{"compound": "SbB4P3As2", "space_group": "R3m", "system": "under an applied pressure of 6 GPa", "method": "HSE12", "theoretical VBM–CBM gap [eV]": 0.0}
{"compound": "Na2SnCl4F2", "space_group": "C2/m", "method": "DFT-PBEsol", "theoretical VBM–CBM gap [eV]": 2.5}
{"compound": "Rb2ZnF4", "space_group": "I4/mmm", "system": "on the lattice of Rb2CdF4", "method": "rMS-RPBEl", "theoretical VBM–CBM gap [eV]": 4.5}
{"compound": "BaCdPt2Al", "space_group": "I-4m2", "system": "on the lattice of BaCdPt2In", "method": "AM05", "theoretical VBM–CBM gap [eV]": 0.0}
{"compound": "InO", "space_group": "I4/mmm", "system": "(001) biaxial strain, ε = -1%", "method": "DFT-r2SCAN", "theoretical VBM–CBM gap [eV]": 1.2}
{"compound": "N2O", "space_group": "Pnma", "method": "HSE06+D3", "theoretical VBM–CBM gap [eV]": 7.6}
{"compound": "Bi2Au2CaBa", "space_group": "P-3m1", "method": "DFT-HSE06", "theoretical VBM–CBM gap [eV]": 0.0}
{"compound": "Cd4SSeTe2", "space_group": "R3m", "system": "at 3 GPa", "method": "DFT-PBEsol", "theoretical VBM–CBM gap [eV]": 0.0}
{"compound": "VGe", "space_group": "P213", "system": "on the lattice of RuGe", "method": "HISS", "theoretical VBM–CBM gap [eV]": 0.0}
{"compound": "Hf2TiN", "space_group": "P63/mmc", "method": "DFT-HSE06", "theoretical VBM–CBM gap [eV]": 0.0}
{"compound": "Ga4SrO7", "space_group": "C2/c", "method": "DFT-PBEsol", "theoretical VBM–CBM gap [eV]": 2.6}
{"compound": "HfCuGe", "space_group": "P63/mmc", "method": "optB88-vdW", "theoretical VBM–CBM gap [eV]": 0.0}